DFT results

[transition-state theory on HSE06-D3(BJ)//r2SCAN+rVV10] OH-terminated amorphous Al₂O₃ (7.2 OH nm⁻²), reaction O-H* + MoCl5 → O-MoCl4* + HCl at a full inhibitor layer of methanesulfonic acid (bound by MeSO3H + OH* → CH3SO3* + H2O; 3.6 per nm²), 10 Pa gas pressure, 1.11 nm² cell (remark: not checked against measurements; a surface atom is drawn up, over an unknown barrier; an unconfirmed saddle; one patch of a glass that a learned potential made; other bonds change too; the slab has a lower form; with estimated vibrations): log10(net TOF / s⁻¹) at 250 °C, without competing reactions = -11.0, log10(net TOF / s⁻¹) at 400 °C, without competing reactions = -9.1, log10(net TOF / s⁻¹) at 550 °C, without competing reactions = -7.8
[transition-state theory on r2SCAN+rVV10] OH-terminated amorphous HfO₂ (6.7 OH nm⁻²), reaction O-H* + MoO2Cl2 → O-MoO2Cl* + HCl at a full inhibitor layer of ethanol (bound by EtOH + OH* → C2H5O* + H2O; 5.9 per nm²), 10 Pa gas pressure, 1.19 nm² cell (remark: not checked against measurements; a surface atom is drawn up, over an unknown barrier; from a constrained structure, not a true saddle; one patch of a glass that a learned potential made; the separated products may be too high; the true top may be higher; with estimated vibrations): log10(net TOF / s⁻¹) at 250 °C, without competing reactions = -5.6, log10(net TOF / s⁻¹) at 400 °C, without competing reactions = -4.5, log10(net TOF / s⁻¹) at 550 °C, without competing reactions = -3.8
[transition-state theory on r2SCAN+rVV10] bare Ru(0001), reaction SiMe2(NMe2)2 → C6H17N2Si* + H* (by C-H scission; SiMe2(NMe2)2 = bis(dimethylamino)dimethylsilane), 1.01 nm² cell, gas at 10 Pa (remark: this method missed its lab check on sticking probabilities; assumes that the H is carried off): log10(net TOF / s⁻¹) at 150 °C, without competing reactions = 4.3, log10(net TOF / s⁻¹) at 250 °C, without competing reactions = 4.3, log10(net TOF / s⁻¹) at 350 °C, without competing reactions = 4.2, log10(net TOF / s⁻¹) at 450 °C, without competing reactions = 4.2
[transition-state theory on optB88-vdW//r2SCAN+rVV10] clean (110) facet of W, reaction [C4H4S]* + Mo(CO)6 → [C4H4S]Mo(CO)5* + CO at a full inhibitor layer of thiophene (bound by thiophene → C4H4S*; 2.7 per nm²), 10 Pa gas pressure, 1.48 nm² cell (remark: not checked against measurements; from a constrained structure, not a true saddle; other bonds change too; the top may be a constrained point on the way into the layer; with estimated vibrations): log10(net TOF / s⁻¹) at 150 °C, without competing reactions = -3.4, log10(net TOF / s⁻¹) at 250 °C, without competing reactions = -3.2, log10(net TOF / s⁻¹) at 350 °C, without competing reactions = -3.0
[transition-state theory on r2SCAN+rVV10] OH-terminated amorphous SiO₂ (4.1 OH nm⁻²), reaction PH2(tBu) → C4H10P* + H* (by P-H scission, with the H going to the surface's O, opening one of the surface's Si-O bonds; PH2(tBu) = (tert-butyl)phosphine), 10 Pa gas pressure, 1.45 nm² cell (remark: this method missed its lab check on sticking probabilities; a lower path may exist; one patch of a glass that a learned potential made; the product can fall back, so it assumes a further step that takes 1 s; the slab has a lower form; with estimated vibrations): log10(net TOF / s⁻¹) at 150 °C, without competing reactions = -22.0, log10(net TOF / s⁻¹) at 250 °C, without competing reactions = -19.6, log10(net TOF / s⁻¹) at 350 °C, without competing reactions = -18.7, log10(net TOF / s⁻¹) at 450 °C, without competing reactions = -18.1
[transition-state theory on rev-vdW-DF2//r2SCAN+rVV10] amorphous Si₃N₄ with surface densities of 4.3 NH₂ and 4.3 NH per nm², reaction [C2HN3]H* + RuO4 → [C2HN3]ORuO2(OH)* at a full inhibitor layer of 1,2,4-triazole (bound by triazole + NH2* → C2H2N3* + NH3; 3.4 per nm²), less one molecule per cell,, 10 Pa gas pressure, 1.16 nm² cell (remark: not checked against measurements; its edge-sharing tetrahedra may be unusually reactive; one patch of a glass that a learned potential made; the slab has a lower form; with estimated vibrations): log10(net TOF / s⁻¹) at 150 °C, without competing reactions = -6.7, log10(net TOF / s⁻¹) at 250 °C, without competing reactions = -5.3, log10(net TOF / s⁻¹) at 350 °C, without competing reactions = -4.4
[transition-state theory on optB88-vdW//r2SCAN+rVV10] clean (110) facet of Mo, reaction GaCl3 → GaCl2* + Cl* at a full inhibitor layer of (dimethylamino)trimethylsilane (bound by SiMe3(NMe2) → SiC5H14N* + ½ H2; 2.0 per nm²), 10 Pa gas pressure, 1.54 nm² cell (remark: not checked against measurements; a lower path may exist; from a constrained structure, not a true saddle; other bonds change too; the inhibitors move aside, over an unknown barrier; the top may be a constrained point on the way into the layer; with estimated vibrations): log10(net TOF / s⁻¹) at 150 °C, without competing reactions = -8.8, log10(net TOF / s⁻¹) at 250 °C, without competing reactions = -4.6, log10(net TOF / s⁻¹) at 350 °C, without competing reactions = -1.7
[transition-state theory on rev-vdW-DF2//r2SCAN+rVV10] clean (111) facet of Cu, reaction Hf(NMe2)4 → C8H23HfN4* + H* (by C-H scission; Hf(NMe2)4 = tetrakis(dimethylamido)hafnium) at a full inhibitor layer of 3-hexyne (bound by hexyne → C6H9* + ½ H2; 2.7 per nm²), 10 Pa gas pressure, 1.48 nm² cell (remark: not checked against measurements; a product has no bond to the surface, and might desorb; an unconfirmed saddle; assumes that the H is carried off; the inhibitors move aside, over an unknown barrier; with estimated vibrations): log10(net TOF / s⁻¹) at 150 °C, without competing reactions = -17.7, log10(net TOF / s⁻¹) at 250 °C, without competing reactions = -15.4, log10(net TOF / s⁻¹) at 350 °C, without competing reactions = -13.8
[transition-state theory on rev-vdW-DF2//r2SCAN+rVV10] bare TiN(100), reaction aniline → C6H6N* + H* (by C-H scission, on the surface's metal atoms), 1.16 nm² cell, gas at 10 Pa (remark: this method missed its lab check on sticking probabilities; assumes that the H is carried off): log10(net TOF / s⁻¹) at 150 °C, without competing reactions = -4.9, log10(net TOF / s⁻¹) at 250 °C, without competing reactions = -4.1, log10(net TOF / s⁻¹) at 350 °C, without competing reactions = -3.5, log10(net TOF / s⁻¹) at 450 °C, without competing reactions = -3.1